Relaxed structures from a DFT study of interstitial Zn at the Ga core of the Lomer edge dislocation in GaAs (F-43m)

They can include metastable forms and reference structures, such as a clean host or a free molecule. Learned potentials proposed many of the starting structures, and made any amorphous part.

The defect in the dipole's cell (As280Ga280Zn), relaxed in r2SCAN:
561
Lattice="19.9079 -20.1493 -2.0116 19.9108 20.1493 1.9971 0 0 16.0337" pbc="T T T"
Ga 5.386 -0.944 -0.065
Ga 19.875 -18.019 -0.01
As 21.936 -16.57 -0.011
As 18.027 -16.509 -0.01
Ga 24.433 -12.294 -0.012
Ga 20.436 -12.248 -0.01
Ga 16.544 -12.137 -0.008
Ga 12.633 -11.973 -0.007
As 26.523 -10.907 -0.012
As 22.455 -10.819 -0.011
As 10.62 -10.666 -0.006
As 14.639 -10.672 -0.008
As 18.529 -10.748 -0.009
Ga 8.63 -6.67 -0.005
Ga 12.598 -6.666 -0.006
Ga 16.492 -6.549 -0.006
Ga 20.371 -6.477 -0.01
Ga 24.384 -6.479 -0.012
Ga 28.471 -6.391 -0.013
Ga 32.578 -6.386 -0.014
As 10.613 -5.357 -0.005
As 6.718 -5.228 -0.007
As 14.496 -5.204 -0.003
As 18.36 -5.036 -0.01
As 22.327 -5.035 -0.011
As 26.362 -4.985 -0.013
As 34.683 -4.983 -0.015
As 30.522 -4.864 -0.014
Ga 9.328 -1.217 0.006
Ga 11.794 -1.173 0.02
Ga 1.474 -0.766 -0.006
Ga 15.713 -0.825 -0.016
Ga 19.721 -0.752 -0.014
Ga 23.747 -0.707 -0.013
Ga 37.286 -0.71 -0.018
Ga 27.828 -0.627 -0.013
Ga 33.216 -0.628 -0.015
As 19.501 -19.418 1.998
Ga 22.238 -15.151 1.991
Ga 18.28 -15.097 1.994
As 24.343 -13.751 1.99
As 20.318 -13.67 1.995
As 16.472 -13.513 1.997
Ga 18.527 -9.353 1.995
Ga 22.457 -9.372 1.992
Ga 26.507 -9.411 1.989
Ga 10.618 -9.325 1.998
Ga 14.627 -9.326 1.996
As 8.609 -8.011 1.999
As 12.626 -8.009 1.997
As 16.575 -7.922 1.996
As 20.474 -7.901 1.994
As 24.471 -7.941 1.991
As 28.515 -7.888 1.991
Ga 10.605 -4.025 1.998
Ga 6.813 -3.868 1.998
Ga 14.371 -3.833 1.997
Ga 18.168 -3.624 1.995
Ga 22.142 -3.603 1.993
Ga 26.228 -3.529 1.991
Ga 34.812 -3.529 1.99
Ga 30.521 -3.37 1.991
As 8.768 -2.526 1.998
As 12.41 -2.485 1.998
As 5.045 -2.267 2.001
As 16.121 -2.212 1.996
As 20.064 -2.155 1.995
As 24.071 -2.125 1.993
As 36.962 -2.128 1.988
As 28.228 -2.03 1.992
As 32.812 -2.03 1.99
Ga 7.622 1.613 1.997
Ga 13.451 1.931 1.997
Ga 3.895 2.067 2.001
Ga 17.352 2.1 1.995
Ga 21.269 2.138 1.994
Ga 25.164 2.2 1.994
Ga 35.891 2.201 1.988
Zn 9.82 2.269 1.993
Ga 28.802 2.68 1.991
Ga 32.254 2.679 1.99
As 6.013 3.43 2
As 15.276 3.515 1.997
As 19.224 3.599 1.995
As 23.123 3.64 1.995
As 11.627 3.677 1.999
As 26.789 3.937 1.992
As 34.268 3.938 1.99
As 30.529 4.28 1.991
Ga 8.622 7.696 1.998
Ga 12.678 7.754 1.998
Ga 16.739 7.873 1.996
Ga 20.722 7.901 1.995
Ga 24.61 8.01 1.993
Ga 28.519 8.175 1.992
As 10.631 9.236 1.998
As 14.666 9.288 1.997
As 18.709 9.341 1.996
As 22.624 9.399 1.993
As 26.513 9.476 1.992
Ga 24.636 13.582 1.991
Ga 16.759 13.68 1.996
Ga 20.755 13.657 1.993
As 18.81 15.114 1.994
As 22.759 15.085 1.989
Ga 19.922 -18.013 3.997
As 22.014 -16.571 3.997
As 18.057 -16.512 3.999
Ga 24.431 -12.295 3.993
Ga 20.434 -12.247 3.999
Ga 16.543 -12.137 4.001
Ga 12.633 -11.973 4.002
As 26.521 -10.906 3.991
As 22.454 -10.818 3.996
As 10.62 -10.666 4.003
As 14.638 -10.671 4.001
As 18.529 -10.748 4
Ga 8.63 -6.67 4.003
Ga 12.598 -6.665 4
Ga 16.492 -6.549 3.999
Ga 20.372 -6.477 3.998
Ga 24.384 -6.48 3.996
Ga 28.47 -6.39 3.995
Ga 32.577 -6.386 3.997
As 10.613 -5.357 4.002
As 6.718 -5.227 4.004
As 14.496 -5.204 3.997
As 18.361 -5.036 3.999
As 22.327 -5.035 3.998
As 26.361 -4.984 3.996
As 34.682 -4.982 3.996
As 30.521 -4.864 3.996
Ga 9.329 -1.216 3.988
Ga 11.794 -1.173 3.976
Ga 1.475 -0.765 4.008
Ga 15.714 -0.825 4.007
Ga 19.722 -0.752 4.003
Ga 23.747 -0.707 3.999
Ga 37.286 -0.709 3.994
Ga 27.827 -0.627 3.997
Ga 33.216 -0.628 3.995
As 13.54 0.525 4.007
As 3.586 0.657 4.012
As 17.602 0.684 4.002
As 21.617 0.736 4.001
As 25.639 0.811 4
As 35.402 0.814 3.993
As 29.283 1.342 3.996
As 31.767 1.343 3.995
Ga 6.383 4.866 3.988
Ga 14.914 4.927 4.015
Ga 18.933 5.01 4.003
Ga 22.879 5.053 3.999
Ga 26.694 5.308 3.997
Ga 34.37 5.308 3.994
Ga 30.532 5.579 3.995
As 8.614 6.165 3.984
As 16.855 6.434 4.01
As 20.849 6.485 4.003
As 24.684 6.636 3.998
As 28.526 6.842 3.997
As 32.538 6.842 3.995
Ga 10.624 10.739 4.005
Ga 14.657 10.77 4.006
Ga 18.691 10.78 4.002
Ga 22.616 10.79 3.999
Ga 26.519 10.82 3.997
As 16.686 12.226 4.003
As 20.668 12.241 4
As 24.565 12.217 3.997
As 12.632 12.269 4.003
Ga 18.983 16.542 4
Ga 22.931 16.486 3.999
As 21.052 17.978 3.999
Ga 5.388 -0.942 4.065
As 7.493 0.367 4.068
Ga 10.804 4.763 4.104
As 12.777 6.329 4.064
As 19.536 -19.412 6.004
Ga 18.285 -15.096 6.003
Ga 22.247 -15.147 6.002
As 20.322 -13.672 6.003
As 24.34 -13.746 6
As 16.474 -13.515 6.005
Ga 18.526 -9.352 6.004
Ga 22.456 -9.372 6.001
Ga 26.506 -9.414 5.998
Ga 10.62 -9.324 6.006
Ga 14.627 -9.325 6.005
As 8.611 -8.011 6.008
As 12.626 -8.006 6.006
As 16.574 -7.92 6.003
As 20.474 -7.901 6.003
As 24.471 -7.943 5.999
As 28.511 -7.886 6.001
Ga 10.615 -4.017 6
Ga 6.832 -3.868 6.009
Ga 14.37 -3.832 5.994
Ga 18.17 -3.627 6.006
Ga 22.143 -3.605 6.003
Ga 26.227 -3.529 6.001
Ga 34.813 -3.527 6
Ga 30.52 -3.369 6
As 8.78 -2.515 6.002
As 12.42 -2.472 5.98
As 16.125 -2.214 6.009
As 20.065 -2.156 6.006
As 24.07 -2.125 6.003
As 36.967 -2.126 5.999
As 28.227 -2.029 6.001
As 32.813 -2.029 5.999
Ga 8.056 1.846 5.981
Ga 13.078 1.925 5.997
Ga 4.002 2.072 6.003
Ga 17.211 2.093 6.002
Ga 21.213 2.141 6.003
Ga 25.141 2.202 6.003
Ga 35.91 2.203 5.996
Ga 28.795 2.68 6
Ga 32.258 2.68 5.998
As 10.634 3.086 5.972
As 6.187 3.458 6.008
As 15.028 3.469 6.007
As 19.123 3.583 6.005
As 23.084 3.636 6.004
As 26.776 3.934 6.001
As 34.277 3.936 5.999
As 30.527 4.278 5.999
Ga 8.612 7.687 5.993
Ga 16.739 7.878 6.016
Ga 20.721 7.904 6.007
Ga 24.609 8.011 6.003
Ga 28.519 8.175 6.001
As 10.625 9.236 6.01
As 14.678 9.31 6.03
As 18.709 9.343 6.011
As 22.624 9.4 6.004
As 26.513 9.476 6.002
Ga 24.636 13.582 6.003
Ga 16.758 13.681 6.009
Ga 20.755 13.658 6.006
As 18.81 15.115 6.006
As 22.759 15.086 6.008
As 5.042 -2.291 6.062
Ga 12.697 7.791 6.05
Ga 19.937 -18.01 8.007
As 22.031 -16.571 8.006
As 18.066 -16.513 8.007
Ga 24.428 -12.293 8.005
Ga 20.434 -12.247 8.007
Ga 16.543 -12.136 8.009
Ga 12.633 -11.974 8.009
As 26.514 -10.903 8.004
As 22.452 -10.817 8.005
As 10.62 -10.667 8.01
As 14.638 -10.671 8.009
As 18.527 -10.746 8.008
Ga 8.64 -6.668 8.011
Ga 12.601 -6.662 8.008
Ga 16.49 -6.547 8.005
Ga 20.372 -6.478 8.007
Ga 24.385 -6.482 8.005
Ga 28.467 -6.389 8.004
Ga 32.574 -6.383 8.004
As 10.619 -5.348 8.007
As 6.728 -5.229 8.013
As 14.497 -5.199 8.001
As 18.361 -5.037 8.009
As 22.327 -5.037 8.007
As 26.36 -4.984 8.005
As 34.684 -4.98 8.004
As 30.52 -4.862 8.004
Ga 9.39 -1.242 8.006
Ga 11.827 -1.222 8.005
Ga 1.517 -0.756 8.014
Ga 5.519 -0.846 8.019
Ga 15.685 -0.816 8.008
Ga 19.704 -0.747 8.008
Ga 23.738 -0.704 8.006
Ga 37.307 -0.705 8.001
Ga 27.824 -0.626 8.005
Ga 33.223 -0.626 8.003
As 7.723 0.508 8.021
As 13.488 0.536 8.003
As 3.652 0.681 8.017
As 17.568 0.693 8.009
As 21.598 0.741 8.008
As 25.631 0.814 8.007
As 35.418 0.816 8.001
As 29.283 1.342 8.004
As 31.769 1.344 8.003
Ga 10.625 4.611 7.995
Ga 6.395 4.901 8.013
Ga 14.843 4.914 8.01
Ga 18.898 5.008 8.008
Ga 22.862 5.053 8.007
Ga 26.687 5.307 8.005
Ga 34.371 5.308 8.003
Ga 30.53 5.578 8.003
As 8.585 6.191 8.005
As 12.663 6.215 8.005
As 16.808 6.412 8.01
As 20.825 6.476 8.008
As 24.673 6.632 8.006
As 28.522 6.839 8.004
As 32.537 6.841 8.003
Ga 10.615 10.738 8.013
Ga 14.66 10.779 8.029
Ga 18.691 10.782 8.015
Ga 22.616 10.79 8.009
Ga 26.521 10.82 8.007
As 16.689 12.232 8.02
As 20.669 12.242 8.012
As 24.567 12.215 8.008
As 12.628 12.268 8.014
Ga 18.988 16.547 8.01
Ga 22.922 16.471 8.03
As 21.06 17.983 8.012
As 19.536 -19.412 10.011
Ga 18.284 -15.095 10.011
Ga 22.247 -15.146 10.011
As 20.321 -13.672 10.011
As 24.34 -13.746 10.011
As 16.474 -13.514 10.012
Ga 22.456 -9.373 10.011
Ga 26.506 -9.414 10.011
Ga 10.623 -9.324 10.014
Ga 14.627 -9.323 10.012
Ga 18.523 -9.349 10.012
As 8.615 -8.01 10.015
As 12.627 -8.004 10.013
As 16.572 -7.916 10.013
As 20.474 -7.902 10.011
As 24.47 -7.943 10.01
As 28.511 -7.887 10.007
Ga 10.618 -4.02 10.015
Ga 6.843 -3.87 10.016
Ga 14.382 -3.849 10.014
Ga 18.165 -3.622 10.012
Ga 22.139 -3.603 10.01
Ga 26.225 -3.528 10.009
Ga 34.819 -3.525 10.006
Ga 30.521 -3.369 10.008
As 8.785 -2.512 10.014
As 12.436 -2.494 10.015
As 5.102 -2.236 10.017
As 16.115 -2.208 10.012
As 20.059 -2.152 10.011
As 24.066 -2.123 10.01
As 36.978 -2.123 10.005
As 28.226 -2.029 10.009
As 32.818 -2.028 10.007
Ga 8.171 1.904 10.016
Ga 13.061 1.909 10.013
Ga 4.037 2.088 10.018
Ga 17.191 2.099 10.012
Ga 21.202 2.143 10.011
Ga 25.136 2.203 10.011
Ga 35.916 2.204 10.005
Ga 28.795 2.68 10.008
Ga 32.26 2.681 10.007
As 10.623 3.097 10.015
As 6.228 3.457 10.016
As 15.003 3.469 10.013
As 19.109 3.583 10.012
As 23.077 3.636 10.011
As 26.774 3.933 10.009
As 34.28 3.935 10.007
As 30.527 4.277 10.008
Ga 8.605 7.697 10.016
Ga 12.64 7.707 10.014
Ga 16.715 7.865 10.012
Ga 20.71 7.898 10.011
Ga 24.605 8.009 10.01
Ga 28.518 8.173 10.008
As 10.618 9.228 10.015
As 14.635 9.265 10.014
As 18.692 9.33 10.011
As 22.616 9.394 10.01
As 26.511 9.473 10.01
Ga 24.645 13.581 10.011
Ga 16.768 13.694 10.015
Ga 20.756 13.655 10.02
As 18.819 15.122 10.015
As 22.762 15.078 10.029
Ga 19.922 -18.013 12.017
As 22.013 -16.571 12.015
As 18.057 -16.512 12.015
Ga 24.431 -12.295 12.018
Ga 20.433 -12.246 12.014
Ga 16.543 -12.136 12.016
Ga 12.634 -11.973 12.017
As 26.521 -10.907 12.018
As 22.454 -10.819 12.015
As 10.621 -10.666 12.018
As 14.639 -10.67 12.016
As 18.527 -10.746 12.015
Ga 8.639 -6.67 12.019
Ga 12.6 -6.663 12.019
Ga 16.49 -6.548 12.021
Ga 20.371 -6.478 12.014
Ga 24.384 -6.481 12.013
Ga 28.47 -6.391 12.012
Ga 32.577 -6.387 12.008
As 10.618 -5.349 12.022
As 6.726 -5.23 12.018
As 14.496 -5.2 12.027
As 18.36 -5.037 12.014
As 22.327 -5.036 12.014
As 26.361 -4.985 12.012
As 34.684 -4.982 12.009
As 30.522 -4.864 12.011
Ga 9.39 -1.242 12.023
Ga 11.827 -1.222 12.024
Ga 1.517 -0.756 12.024
Ga 5.518 -0.846 12.015
Ga 15.685 -0.816 12.017
Ga 19.704 -0.747 12.015
Ga 23.738 -0.704 12.014
Ga 37.306 -0.705 12.01
Ga 27.824 -0.625 12.013
Ga 33.223 -0.625 12.011
As 7.723 0.508 12.011
As 13.488 0.536 12.023
As 3.652 0.681 12.02
As 17.568 0.693 12.014
As 21.598 0.741 12.014
As 25.63 0.814 12.014
As 35.418 0.816 12.008
As 29.283 1.342 12.012
As 31.769 1.344 12.011
Ga 10.625 4.611 12.036
Ga 6.395 4.901 12.02
Ga 14.843 4.914 12.017
Ga 18.897 5.008 12.015
Ga 22.862 5.052 12.015
Ga 26.687 5.307 12.012
Ga 34.371 5.308 12.01
Ga 30.53 5.578 12.012
As 8.585 6.191 12.026
As 12.663 6.215 12.024
As 16.808 6.412 12.015
As 20.825 6.476 12.015
As 24.673 6.632 12.013
As 28.522 6.839 12.012
As 32.537 6.841 12.011
Ga 10.614 10.737 12.017
Ga 14.659 10.778 12
Ga 18.686 10.774 12.012
Ga 22.618 10.787 12.012
Ga 26.526 10.819 12.013
As 16.688 12.23 12.008
As 20.663 12.23 12.013
As 24.57 12.212 12.012
As 12.628 12.267 12.015
Ga 19 16.549 12.018
Ga 22.961 16.508 12.016
As 21.078 17.992 12.016
As 19.5 -19.419 14.016
Ga 22.238 -15.15 14.022
Ga 18.28 -15.096 14.02
As 24.343 -13.751 14.02
As 20.318 -13.67 14.017
As 16.472 -13.513 14.02
Ga 18.527 -9.353 14.021
Ga 22.456 -9.372 14.018
Ga 26.507 -9.412 14.019
Ga 10.62 -9.325 14.023
Ga 14.627 -9.325 14.021
As 8.611 -8.011 14.023
As 12.626 -8.007 14.022
As 16.575 -7.921 14.023
As 20.474 -7.901 14.019
As 24.471 -7.942 14.018
As 28.515 -7.888 14.016
Ga 10.614 -4.018 14.03
Ga 6.831 -3.869 14.022
Ga 14.37 -3.833 14.034
Ga 18.17 -3.627 14.017
Ga 22.142 -3.604 14.017
Ga 26.228 -3.529 14.016
Ga 34.813 -3.529 14.013
Ga 30.521 -3.371 14.015
As 8.78 -2.516 14.026
As 12.42 -2.473 14.05
As 5.04 -2.293 13.971
As 16.124 -2.214 14.016
As 20.064 -2.156 14.016
As 24.07 -2.125 14.017
As 36.966 -2.127 14.011
As 28.228 -2.03 14.016
As 32.814 -2.03 14.014
Ga 13.077 1.925 14.029
Ga 4.001 2.071 14.033
Ga 17.211 2.093 14.021
Ga 21.213 2.141 14.019
Ga 25.141 2.202 14.019
Ga 35.91 2.203 14.013
Ga 28.795 2.68 14.016
Ga 32.258 2.68 14.016
As 6.187 3.458 14.025
As 15.028 3.469 14.02
As 19.123 3.583 14.019
As 23.084 3.636 14.019
As 26.776 3.934 14.017
As 34.277 3.936 14.014
As 30.527 4.278 14.016
Ga 8.611 7.687 14.038
Ga 12.696 7.79 13.979
Ga 16.737 7.876 14.011
Ga 20.721 7.902 14.016
Ga 24.61 8.01 14.016
Ga 28.521 8.174 14.016
As 10.625 9.235 14.02
As 14.678 9.308 13.998
As 18.708 9.339 14.016
As 22.624 9.398 14.016
As 26.514 9.475 14.016
Ga 24.643 13.58 14.015
Ga 16.759 13.68 14.018
Ga 20.752 13.651 14.01
As 18.813 15.114 14.017
As 22.759 15.075 14
Ga 8.055 1.846 14.051
As 10.634 3.085 14.059
Ga 10.803 4.762 15.928
As 7.491 0.364 15.962
As 13.539 0.525 16.02
As 3.585 0.656 16.025
As 17.602 0.685 16.021
As 21.617 0.736 16.02
As 25.639 0.811 16.021
As 35.402 0.813 16.016
As 29.283 1.342 16.02
As 31.767 1.343 16.019
Ga 6.383 4.866 16.045
Ga 14.913 4.926 16.012
Ga 18.933 5.01 16.021
Ga 22.879 5.052 16.023
Ga 26.695 5.307 16.021
Ga 34.37 5.309 16.019
Ga 30.533 5.579 16.02
As 8.613 6.165 16.047
As 12.776 6.328 15.966
As 16.854 6.433 16.017
As 20.849 6.484 16.021
As 24.684 6.636 16.021
As 28.527 6.841 16.02
As 32.538 6.843 16.019
Ga 10.624 10.738 16.024
Ga 14.657 10.769 16.021
Ga 18.692 10.779 16.022
Ga 22.616 10.788 16.021
Ga 26.522 10.819 16.021
As 16.687 12.225 16.024
As 20.669 12.24 16.021
As 24.567 12.214 16.02
As 12.633 12.268 16.025
Ga 18.985 16.543 16.022
Ga 22.92 16.469 15.999
As 21.058 17.98 16.018
